Relaxed structures from a DFT study of the gas-phase protolysis RuF5 + H2O2 → Ru(OOH)F4 + HF

They can include metastable forms and fragments. Learned potentials proposed many of the starting structures.

A free molecule (4 F, 1 H, 2 O and 1 Ru atoms, quartet), relaxed in ωB97X-D3(BJ):
8
pbc="F F F"
Ru 0.45 -0.278 0.598
F -0.447 -1.647 1.43
F 1.855 -1.418 0.321
F 1.55 1.145 0.242
F -0.833 0.906 1.208
O -0.375 -0.466 -1.043
O -0.677 0.763 -1.594
H -1.524 0.995 -1.163

A free molecule (4 F, 1 H, 2 O and 1 Ru atoms, doublet), relaxed in ωB97X-D3(BJ):
8
pbc="F F F"
Ru 0.613 0.041 -0.354
F -0.377 -1.547 0.144
F 0.227 -0.302 -2.068
F 1.888 -0.435 0.809
F 1.544 1.588 -0.82
O -0.656 0.97 0.426
O -1.723 0.326 1.014
H -1.516 -0.64 0.849

The products' complex (5 F, 2 H, 2 O and 1 Ru atoms, quartet), relaxed in ωB97X-D3(BJ):
10
pbc="F F F"
Ru 0.385 -0.095 0.33
F -0.156 -1.958 -0.689
F 0.236 -1.445 1.646
F 0.75 1.305 1.462
F 2.116 -0.474 -0.07
F -1.472 0.297 0.353
O 0.384 1.29 -1.176
H -0.144 -2.383 0.173
O -0.732 1.94 -1.347
H -1.368 1.522 -0.68

The reactants' complex (5 F, 2 H, 2 O and 1 Ru atoms, quartet), relaxed in ωB97X-D3(BJ):
10
pbc="F F F"
Ru 1.053 0.141 0.854
F 1.603 1.577 1.811
F 1.968 -1.084 1.87
F 0.082 1.434 -0.476
F 0.734 -1.149 -0.519
F -0.622 -0.119 1.541
O -1.788 0.33 -1.469
H -0.77 0.965 -0.913
O -1.588 -0.951 -1.55
H -0.672 -1.142 -1.15
